Computed values

anatase (titanium(IV) oxide), magnesium-on-titanium substitution neighboring a fluorine-on-oxygen substitution
functional: hybrid DFT (HSE06)
remark: the host may rearrange around F_O–Mg_Ti(+1)
total magnetic moment in charge state +1: 0 μB

zinc-blende ZnTe, oxygen interstitial migration, q=-2
functional: CCSD(T) embedded in RPA+
remark: this method missed its lab check
activation energy for 3D migration: 1.95 eV

CaF2 [Fm-3m], O on F's site next to interstitial F
functional: hybrid DFT (HSE06)
remark: the host may rearrange around O_F(+1)
E_bind (positive if bound) for (O_F-F_i)^× from O_F^• + F_i′: 1.88 eV

tetragonal Ge1 Hf3 O8 [I-42m], hafnium-site vacancy, on the 2a site, fractional coordinates 0, 0, 0
functional: r2SCAN with HSE06 band edges
remark: further charges may be stable
PL FWHM (300 K, electron capture, initial charge -3): 0.75 eV

ZrNb5 [Cmmm], (001) surface, ending in 3 Nb over ZrNb2
functional: DFT (r2SCAN)
vacuum work function: 4.58 eV

orthorhombic Au1 Li3 S2 [Ibam], (121) slab, outermost layer half a layer of Au, subsurface Li
functional: DFT (r2SCAN)
specific surface energy: 0.45 J/m2

HfV2O6 [C2/m], (010) surface, ending in HfV2O6 over HfV2O6, from the bulk band edges
functional: r2SCAN+U
electron affinity: 4.25 eV

tetragonal Al1 B2 Ir5 Mg2 [P4/mbm], (110) slab, outermost layer half a layer of Al, subsurface MgIr2
functional: DFT (r2SCAN)
specific surface energy: 2.21 J/m2

tetragonal Ba1 Ge2 Mg2 [I4/mmm], isolated Nb impurity
functional: DFT (r2SCAN)
remark: it replaces Mg; with a chemical potential of -0.44 eV for the replaced atom
impurity solution energy relative to its pure element: 0.25 eV

θ-aluminium oxide, tin–vacancy pair moving on the aluminum sublattice, q=-2
functional: RPA+ on HSE06's orbitals
remark: The r2SCAN search in the smaller supercell gave a path whose top lies 0.3 eV above this path's highest saddle in that same cell; this method missed its lab check
diffusion barrier along [0 1 0]: 2.72 eV

orthorhombic Bi2 Co1 O7 S1 [Pbcm], (010) slab, outermost layer BiO, subsurface 2 O
functional: r2SCAN+U+rVV10
offset of occupied surface levels above the VB edge: 0.44 eV
unoccupied surface-state position below the conduction band edge: 0.45 eV
half the trace of the surface stress tensor (tensile positive): -0.5 N/m

cubic Au3 Bi4 Y3 [I-43d], antisite yttrium on the gold sublattice, in the growth regime where the defect forms most readily
functional: r2SCAN+rVV10 with HSE06 band edges
E_f(q = +2, E_F = E_VBM): 3.53 eV
E_f(q = +1, E_F = E_VBM): 3.88 eV
E_f(q = 0, E_F = E_VBM): 4.44 eV
E_f(q = -1, E_F = E_VBM): 5.26 eV
E_f(q = -2, E_F = E_VBM): 6.41 eV

triclinic Hg2(H4TeO6)(H6TeO6)·2H2O [P-1], (010) slab, outermost layer O, subsurface H (out of HO), H, O (out of HO), O, H (out of HO), H2Te, O (out of HO) and O, from the bulk band edges
functional: hybrid DFT (HSE06)
electron affinity: 2.69 eV

tetragonal Co1 Nb4 Si1 [P4/mcc], (100) slab, outermost layer Si, subsurface Nb
functional: DFT (r2SCAN)
vacuum work function: 4.68 eV

La3SbO3 [C2/m], Sb on O's site, site 4i at 0.06 0 0.2
functional: r2SCAN with HSE06 band edges
remark: further charges may be stable
(-/0) acceptor level above the valence band: 0.01 eV
(-/0) acceptor level below the conduction band: 1.29 eV

monoclinic Sb1 Se2 [C2/m], (20-1) slab, outermost layer Se, subsurface Se and Sb, from the bulk band edges
functional: hybrid DFT (HSE06)
ionization energy: 5.42 eV

DyBi2O4I [P4/mmm], Dy on Bi's site, in the growth that favours it most
functional: r2SCAN with HSE06 band edges
E_f(q = +2, E_F = E_VBM): 1.36 eV
E_f(q = 0, E_F = E_VBM): 0.56 eV

hexagonal Hf1 P1 Sb1 Zr1 [P6_3mc], (0001) slab, outermost layer half a layer of Sb, subsurface Hf
functional: DFT (r2SCAN)
vacuum work function: 5.22 eV

YSc3O6 [Ia-3], F on O's site, in the growth that favours it most
functional: r2SCAN with HSE06 band edges
remark: further charges may be stable
E_f(q = +1, E_F = E_VBM): -4.06 eV

monoclinic hafnium dioxide [P2_1/c], gadolinium-on-hafnium substitution
functional: r2SCAN with HSE06 band edges
ZPL energy for electron capture by the 0 charge state: 4.95 eV
Franck-Condon shift d_FC for capture of an electron by a center of charge 0: 1.04 eV
avg. phonon energy (e⁻ capture at q = 0): 49 meV
lower bound to the Huang-Rhys S factor for electron capture at a centre in charge state 0: 21.3
classical barrier for electron capture by multiphonon emission at a center of charge 0: 3.70 eV
peak emission energy E_em for electron capture at charge 0 (if radiative): 3.92 eV

orthorhombic calcium zirconium trioxide [Pnma], calcium vacancy hopping, ion charge: 2, path: the easiest
functional: HSE06 on a learned potential's paths
diffusion energy barrier: 2.74 eV

monoclinic Ca1 Se6 Sr5 [C2/m], (010) slab, outermost layer Sr2Se2, subsurface SrCaSe2
functional: r2SCAN+rVV10
specific surface energy: 0.93 J/m2

BiAsS3 [Pnma], (101) surface, ending in S over AsS and S
functional: r2SCAN+rVV10
calculated electronic band gap of the surface: 0.75 eV

monoclinic Cr1 Ga1 Te3 [P2_1/m]
functional: r2SCAN+rVV10
electron affinity (EA) of a single layer: 4.73 eV
monolayer thickness between outermost atomic centers: 7.83 angstrom
bulk interlayer spacing: 10.78 angstrom
shortest distance between atoms in adjacent layers: 4.02 angstrom